Task: estimate the PBEsol result for Au2Pd2Sn in No. 156.
Answer: density of states within about 0.2 eV of the Fermi level 0.393 states/eV per atom

Task: estimate the HSEsol result for BaSiZn2 in No. 63.
Answer: density of states within about 0.2 eV of the Fermi level 0.193 states/eV per atom and energy relative to the R3m structure -50.65 meV/atom

Task: estimate the r2SCAN result for N3VZr2 in No. 71 (+0.5% uniaxial strain along [100]).
Answer: density of states within about 0.2 eV of the Fermi level 0.344 states/eV per atom, spin polarisation near the Fermi level 30.74 % and largest spin moment on one atom 1.964 μB

Task: estimate the PBEsol result for FeMnVZn in No. 216 (remark: doubtful).
Answer: density of states within about 0.2 eV of the Fermi level 0.863 states/eV per atom, mean Fermi velocity 1.821 10⁵ m/s, spin polarisation near the Fermi level -84.24 %, shear modulus (Hill average) 79.67 GPa, Young's modulus (Hill average) 211.2 GPa and elastic constant C11 256.3 GPa

Task: estimate the LDA result for sulfur (S) in No. 166 (at 1.5 GPa).
Answer: density of states within about 0.2 eV of the Fermi level 0.283 states/eV per atom and mean Fermi velocity 9.391 10⁵ m/s

Q: What does r2SCAN give for AsInPbSe in No. 160 (on the lattice of CdInAsSe)?
A: The density of states within about 0.2 eV of the Fermi level is 0.151 states/eV per atom and the mean Fermi velocity is 3.580 10⁵ m/s.

Task: estimate the LDA result for InNb2 in No. 63.
Answer: density of states within about 0.2 eV of the Fermi level 0.640 states/eV per atom

Task: estimate the r2SCAN result for Al3Cu2Eu in No. 191 (remark: doubtful).
Answer: density of states within about 0.2 eV of the Fermi level 0.905 states/eV per atom

Q: What does PBEsol give for La4O3 in No. 139 (+0.5% biaxial strain in the (001) plane)?
A: The density of states within about 0.2 eV of the Fermi level is 0.709 states/eV per atom, the energy relative to the unstrained cell is 0.724 meV/atom and the mean in-plane stress, positive in tension is 0.993 GPa.

Q: What does rev-vdW-DF2 give for Nb3Al2Mo4 in P-3m1?
A: The density of states within about 0.2 eV of the Fermi level is 0.654 states/eV per atom.

Task: estimate the HSE06 result for PbU in No. 221.
Answer: density of states within about 0.2 eV of the Fermi level 0.575 states/eV per atom, spin polarisation near the Fermi level 15.94 % and largest spin moment on one atom 2.985 μB

Q: What does WC give for ordered Ta0.5Nb0.5Pd3 in No. 187 (+2% biaxial strain in the (11-20) plane)?
A: The density of states within about 0.2 eV of the Fermi level is 0.516 states/eV per atom.

Task: estimate the r2SCAN result for Co2Hf3Si4 in C2/m.
Answer: density of states within about 0.2 eV of the Fermi level 0.526 states/eV per atom

Q: What does MS-PBEl give for TiAg4Cu5 in P3m1 (on the lattice of CoAg4Cu5)?
A: The density of states within about 0.2 eV of the Fermi level is 0.399 states/eV per atom.

Task: estimate the PBEsol result for AgHfZr in No. 123.
Answer: density of states within about 0.2 eV of the Fermi level 0.521 states/eV per atom, shear modulus (Hill average) 48.84 GPa, Young's modulus (Hill average) 128.9 GPa, energy relative to the P4/nmm structure -0.39 meV/atom, Poisson's ratio (Hill average) 0.319 and longitudinal speed of sound in a polycrystal 4.219 km/s

Task: estimate the HISS result for Mn4Ta5W in No. 123.
Answer: density of states within about 0.2 eV of the Fermi level 0.284 states/eV per atom

Q: What does TPSS give for CrMoN4V2 in No. 164?
A: The density of states within about 0.2 eV of the Fermi level is 0.369 states/eV per atom.

Q: What does PBEsol give for Co4Cu5Ni in No. 8?
A: The density of states within about 0.2 eV of the Fermi level is 1.014 states/eV per atom, the spin polarisation near the Fermi level is -63.15 % and the largest spin moment on one atom is 1.577 μB.

Q: What does r2SCAN-L give for CaAuSb in P63mc (+0.8% biaxial strain in the (10-10) plane) (remark: doubtful: the average over energy may be far from the value at the Fermi level itself, and can even change the other way)?
A: The density of states within about 0.2 eV of the Fermi level is 0.036 states/eV per atom.

Task: estimate the r2SCAN+rVV10 result for CoSSeTi3Zr3 in No. 174.
Answer: density of states within about 0.2 eV of the Fermi level 0.629 states/eV per atom

Q: What does WC give for Mg4Pt2SrY in No. 38 (+2% uniaxial strain along [100])?
A: The density of states within about 0.2 eV of the Fermi level is 0.569 states/eV per atom.

Task: estimate the mBEEF result for Ga3Ir2Mg2 in No. 12.
Answer: density of states within about 0.2 eV of the Fermi level 0.369 states/eV per atom

Q: What does LAK give for CoV in Pm-3m (+1% uniaxial strain along [110], other dimensions held)?
A: The density of states within about 0.2 eV of the Fermi level is 0.348 states/eV per atom, the mean Fermi velocity is 2.597 10⁵ m/s, the spin polarisation near the Fermi level is 76.52 %, the largest spin moment on one atom is 1.787 μB, the energy relative to the unstrained cell is 1.182 meV/atom and the uniaxial stress, positive in tension is 3.363 GPa.

Q: What does r2SCAN give for NiV in No. 123 (+0.5% uniaxial strain along [001])?
A: The density of states within about 0.2 eV of the Fermi level is 0.869 states/eV per atom, the mean Fermi velocity is 3.782 10⁵ m/s, the energy relative to the unstrained cell is 0.206 meV/atom and the uniaxial stress, positive in tension is 1.409 GPa.